First-principles data

## tetragonal Fe$_{2}$Pt intermetallic [I4$_{1}$/amd, tetragonal]
r²SCAN results
magnetic moment: 2.1 μB per atom

## hexagonal Co$_{2}$TiIn intermetallic [P6$_{3}$/mmc, hexagonal], (11$\bar{2}$0) surface
r²SCAN results
work function Φ: 4.6 eV

## SrLaIn4 [P-6m2]
r²SCAN results
E$_{form}$: -0.6 eV per atom

## cubic PrPt$_{2}$ intermetallic [Fd$\bar{3}$m, cubic]
r²SCAN results
E$_{form}$: -1.1 eV per atom